{"formula": "NaAg7Ta4Nb4O24", "sg": "I4mm", "xc": "HSE06", "magnetization M [μ_B/atom]": 0.0}
{"formula": "cubic Sc2O3", "sg": "Ia-3", "xc": "r2SCAN+rVV10", "magnetization M [μ_B/atom]": 0.0}
{"formula": "Sr19Al9N9", "sg": "C2/m", "xc": "r2SCAN+rVV10", "remark": "the magnetic order is undecided", "magnetization M [μ_B/atom]": 0.0}
{"formula": "CeCuLiTe₄", "sg": "P4/nmm", "xc": "r2SCAN+rVV10", "remark": "the magnetic order is undecided", "magnetization M [μ_B/atom]": 0.0}
{"formula": "Cu2In2TeS3", "sg": "C2", "xc": "r2SCAN+rVV10", "magnetization M [μ_B/atom]": 0.0}
{"formula": "AgIn3As2Te2", "sg": "P-4m2", "xc": "HSE06+D3", "magnetization M [μ_B/atom]": 0.0}
{"formula": "GaTb₃Te₂", "sg": "C2/m", "xc": "r2SCAN+rVV10", "remark": "4f moments left out", "magnetization M [μ_B/atom]": 0.0}
{"formula": "Ba₄FeO₈Ta", "sg": "Cmmm", "xc": "r2SCAN", "magnetization M [μ_B/atom]": 0.0}
{"formula": "CrO₃Tm", "sg": "Pnma", "xc": "r2SCAN+U+rVV10", "remark": "4f moments left out", "magnetization M [μ_B/atom]": 0.0}
{"formula": "Ga₆LiNi₆", "sg": "P6/mmm", "xc": "r2SCAN", "magnetization M [μ_B/atom]": 0.0}
{"formula": "AlBr₃La₃", "sg": "Pm3̄m", "xc": "r2SCAN+rVV10", "magnetization M [μ_B/atom]": 0.0}
{"formula": "Cu₂Hg₃S₄", "sg": "C2/c", "xc": "r2SCAN+rVV10", "magnetization M [μ_B/atom]": 0.0}